First-principles data

B1 N2 Sc1 (space group R-3m, #166) by PET-OMat-S (machine-learned potential) -> mean atomic volume 8 Å^3/atom
C1 Hf1 N1 Ti1 (space group P4/mmm, #123) by MACE-MPA-0 (machine-learned potential) -> ΔEf -1.4 eV atom⁻¹
ordered Ge1.5Si1.5N4 (space group P-6, #174), -1% biaxial strain in the (0001) plane by DFT-PBEsol -> mean atomic volume 11 Å^3/atom
NaCl-type InAs by RPBE -> bulk modulus B 57 GPa; vs experiment: bulk modulus = 40.6 GPa (rock-salt, high-pressure phase, extrapolated to zero pressure, EDXD)
ordered Sn0.25Si0.75O2 (space group Cmmm, #65), +2.4% uniaxial strain along [100], other dimensions held by DFT-PBEsol -> lowest zone-centre optic mode frequency (negative when imaginary) 182.0 cm^-1, direction-averaged optical dielectric constant 3.794, polarization-averaged long-wavelength refractive index 1.948
CaMn2O4 (space group C2/c) by DFT-PBE -> a-axis lattice constant 8.203 Å, b 9.776 Å, cell length c 5.805 Å, crystallographic density Dx 4.313 g/cm³, average distance from each atom to its closest neighbor 1.969 Å, angle between the a and c axes of the conventional cell 134.9 °; vs experiment: CaMn2O4 (marokite, Pbcm): density = 4.63 g/cm³ (calculated from X-ray cell)
Nb5MoN6 (space group P-6m2), -2% biaxial strain in the (0001) plane by CHGNet 0.3.0 (machine-learned potential) -> mean atomic volume 11 Å^3/atom
Al2 Co2 Cu1 (space group I4/mmm, #139) by DFT-PBE -> mean atomic volume 12 Å^3/atom
Nb1 S3 Se1 W1 (space group C2/m, #12), +0.75% biaxial strain in the (100) plane by PBE+D3(BJ) -> a-axis lattice constant 24.91 Å, b 3.284 Å, cell length c 5.691 Å, crystallographic density Dx 6.612 g/cm³, average distance from each atom to its closest neighbor 2.445 Å, minimum first-shell distance around Se 2.548 Å
LiNbO3-type MgSiO3, -1.6% uniaxial strain along [1-100] by MACE-MPA-0 (machine-learned potential) -> lowest zone-centre optic mode frequency (negative when imaginary) 264.6 cm^-1
HgZnSSe (space group R3m), +1% uniaxial strain along [0001] by DFT-PBEsol -> a-axis lattice constant 4.059 Å, cell length c 20.15 Å, crystallographic density Dx 6.530 g/cm³, average distance from each atom to its closest neighbor 2.409 Å, minimum first-shell distance around Se 2.473 Å, maximum first-shell Se–neighbour separation r_max 2.637 Å
S2 Sb2 Te1 (space group I4/mmm, #139), at 2 GPa by DFT-PBEsol (remark: doubtful) -> density of electronic states g(E) within roughly 0.2 eV on either side of the Fermi level 0.126 states/eV per atom